First-principles data

Calculations on LaMnMg2 [P4/mmm] (on the lattice of LaMnAl2) with GGA-PBEsol yield a magnetic moment per atom of 0.69 μ_B/atom. With PBE+U, we obtain for AgFeRhF6 [P42nm] a magnetic moment per atom of 0.44 μ_B/atom. With GGA-PBE, we obtain for an isolated sheet of VCrCl₆ (biaxial in-plane strain ε = +0.75%) a magnetic moment per atom of 0.62 μ_B/atom. Calculations on SrCrO₂ [P4/mmm, No. 123] with GGA-PBE yield a magnetic moment per atom of 0.00 μ_B/atom.